Computed values

monoclinic Ge2BiIn3Te8 (Pm, no. 6); r2SCAN+rVV10; ρ_calc 6.649 g cm⁻³; mean NN distance 2.912 Å; a-axis lattice constant 7.349 Å; b 4.234 Å; c-axis lattice parameter 14.02 Å; angle β between the conventional lattice vectors a and c 100.1 °
cubic Pu4SeS3 (Pm-3m, no. 221); PBEsol+SOC; magnetic moment per atom 2.46 μB/atom
BaRu2Ge2 (Fddd), at 4.5 GPa; PBEsol; average volume per atom 20.1 Å3/atom
orthorhombic Hf2Nb3MoN6 (Amm2, no. 38); MS-B86bl (remark: doubtful: it includes the strain energy of another functional's geometry); formation energy from the elements -1.03 eV atom⁻¹
tetragonal SiTa (I-4m2, no. 119); r2SCAN; formation energy from the elements 0.17 eV atom⁻¹
orthorhombic MnTa3B4 (Pmm2, no. 25); r2SCAN; formation energy from the elements -0.71 eV atom⁻¹
trigonal Y6O6TeS2 (P-31m, no. 162); PBEsol; average volume per atom 16.9 Å3/atom
monoclinic Ti5Au7 (C2/m, no. 12); r2SCAN; ρ_calc 13.28 g cm⁻³; mean NN distance 2.815 Å; a-axis lattice constant 9.091 Å; b 4.015 Å; c-axis lattice parameter 11.69 Å; angle β between the conventional lattice vectors a and c 108.4 °
trigonal Sn2Mg2SSe3 (P3m1, no. 156); HSE06; average volume per atom 30.6 Å3/atom
monoclinic Pt3TeSe3S2 (Cm, no. 8), under biaxial strain of -4.5% in the (010) plane, other dimensions fixed; OFR2; DOS within ~0.2 eV of EF 0.212 states/eV per atom
HfTaAl (P63/mmc); vdW-DF; min. optical phonon freq. at Γ (imag. as negative) 71.08 cm⁻¹
orthorhombic HgGeTe (Pmn2_1, no. 31), in the HgGeSe lattice; HSE06; computed Eg 0.00 eV
V3WS6 (R3), on the lattice of Nb3WS6; PBEsol+DMFT; largest paramagnetic-state d-shell local moment at long times 1.825 μB; largest instantaneous d-shell magnetic moment 2.407 μB
orthorhombic IrC4N2H4Br2 (Cmmm, no. 65); LDA (remark: doubtful: a missing or small moment may come from starting with too little spin, or none); DOS within ~0.4 eV of EF 0.224 states/eV per atom
monoclinic BaScAgSe3 (P2_1/m, no. 11), -1.6% (001) biaxial strain; r2SCAN; average volume per atom 25.7 Å3/atom
cubic RuPtCuAl (F-43m, no. 216); r2SCAN (remark: doubtful; without LO-TO splitting); highest phonon wavenumber at q = 0 (without LO–TO splitting) 250 cm⁻¹
orthorhombic BaPbTi2O6 (Amm2, no. 38), uniaxial strain ε = +2.4% along [010]; r2SCAN; longest O–X distance (X = first-shell neighbor) 1.982 Å; mean lateral strain ε_lat -0.276 %
B1 cadmium telluride, +0.75% (110) biaxial strain; r2SCAN; ρ_calc 7.021 g cm⁻³; mean NN distance 3.043 Å; smallest first-neighbour distance of cadmium 3.043 Å; longest Cd–X distance (X = first-shell neighbor) 3.065 Å; out-of-plane strain ε⊥ for the (110) orientation -0.693 % [experimental value: unstrained CdTe (F-43m): density 5.86 g/cm³ (300 K)]
Sr2SiCN4 (C2/m), -1.6% biaxial strain in the (001) plane; r2SCAN; hole effective mass (harmonic mean over directions) 1.294 m0; E(ε) − E(0) 2.300 meV atom⁻¹; avg. in-plane stress (+ = tension) -1.123 GPa
Au2InSb (P21/m), P21/m order with 60% unlike pairs; r2SCAN; DOS within ~0.4 eV of EF 0.400 states/eV per atom
monoclinic Mg2SeTe (Cm, no. 8), ordered variant in Cm; PBEsol; formation energy from the elements -1.00 eV atom⁻¹
Cu6Ga (R-3m); PBEsol; average volume per atom 11.8 Å3/atom
tetragonal LaAu2Cu2 (I4/mmm, no. 139); GAM (remark: doubtful: it relaxed to a cell whose proportions differ from the given one's by over 8%); DOS within ~0.2 eV of EF 0.590 states/eV per atom
rhombohedral Ag2TeCl6 (R-3, no. 148), +1% (11-20) biaxial strain; HSE06+D3(BJ); computed Eg^dir 3.596 eV